DFT results

[r²SCAN+rVV10+SOC] A15 Cr3Ge, Sb_{Ge} center, 1 in every 8 substituted: density of states within about 0.4 eV of the Fermi level = 0.739 states/eV per atom
[vdW-DF-C09] hexagonal Au-Cu compound Au2Cu(10-10) (space group P-62m, #189), 19.5 Å thin film: work function = 4.90 eV
[SevenNet-l3i5 (machine-learned potential)] CsMg4As3 (space group P4/mmm), neutral Cs interstitial, 32-atom cell, from the pure elements: formation energy = 1.06 eV
[MACE-MPA-0 (machine-learned potential)] monoclinic SnGe6STe6 (space group Cm, #8), neutral V_{Te} center (site 5 of 6), 42-atom cell, μ_i = μ_i(pure element): formation energy = 1.10 eV
[MS1] triclinic Cu2C3S3 (space group P-1, #2): density of states within about 0.4 eV of the Fermi level = 0.183 states/eV per atom
[r²SCAN] CoCr2O4 (space group I41/amd), Cu substituting for Co, 1 in 4: lattice constant a = 5.870 Å, lattice constant c = 8.357 Å, mean distance from the doped site to its 4 nearest neighbours = 1.993 Å, change in volume per atom = -0.141 %
[PBEsol] trigonal Ru-Ir-Ni compound Ru5Ir2Ni3 (space group P3m1, #156): lattice constant a = 2.674 Å, lattice constant c = 20.64 Å
[PBEsol] tetragonal zirconium vanadium germanide (ZrVGe) (space group I4/mmm, #139), Hf_{V} center, 1 in every 10 substituted: substitution energy = 0.08 eV
[LDA] In5GaAs2Sb4 (space group C2), (100) surface, 20.1 Å film: work function = 4.63 eV
[PET-OMat-S (machine-learned potential)] Mg5Pt3 (space group P-1), neutral Mg vacancy (site 2 of 3), 32-atom cell, Pt-rich: formation energy = 0.93 eV
[WC] K2HOBr (space group P21/m), (100) surface, 19.0 Å film: ionization potential = 4.48 eV
[SG4] orthorhombic Sc3RhGaAl2Sn2(010) (space group Amm2, #38), 12.0 Å thin film: calculated band gap = 0.00 eV
[HSE06] tetragonal Zr-Fe-In compound Zr2FeIn(110) (space group P4/mmm, #123), 4.4 Å thin film: calculated band gap = 0.00 eV
[LDA] cubic Au-Cu compound AuCu(110) (space group Pm-3m, #221), 8.6 Å thin film (remark: doubtful: it includes the strain energy of another functional's geometry): surface energy = 1.44 J/m2
[PBEsol] orthorhombic Cu3Au3Ag2In6Sn2 (space group Fmm2, #42): volume = 19.3 Å³/atom
[PBEsol] PtPdTe4, (110) film, about 12 Å thick (on the ordered crystal's own axes), with S for the outermost Te: work function = 4.92 eV